DFT results

compound & symmetry & functional & mass density [g/cc] & average distance from each atom to its closest neighbor [Å] & lattice parameter a [Å] & minimum nearest-neighbour distance for Zr [Å] & experiment \\
\hline
Te2 Zr1 & Pa-3 & rVV10 & 6.135 & 2.960 & 7.212 & 2.960 & Te2 Zr1 (P-3m1): density 6.38 g/cm³ \\